When ScNiLiF6 in No. 102 is calculated with r2SCAN+U, the Ni 3d PDOS per atom integrated over occupied states is 8.1, the VBM-referenced center of mass of the occupied Ni 3d partial DOS is -1.37 eV, the Sc 3d PDOS per atom integrated over occupied states is 1.0, the VBM-referenced center of mass of the occupied Sc 3d partial DOS is -3.37 eV, the F 2p PDOS per atom integrated over occupied states is 5.7 and the VBM-referenced center of mass of the occupied F 2p partial DOS is -2.72 eV.

We ran DFT (r2SCAN) on InScLu in No. 194 and found that its Lu 5d PDOS per atom integrated over occupied states is 2.1, its occupied Lu 5d band center relative to the Fermi level is -1.72 eV, its Lu 4f PDOS per atom integrated over occupied states is 14, its occupied Lu 4f band center relative to the Fermi level is -5.16 eV, its Sc 3d PDOS per atom integrated over occupied states is 1.8 and its occupied Sc 3d band center relative to the Fermi level is -1.38 eV.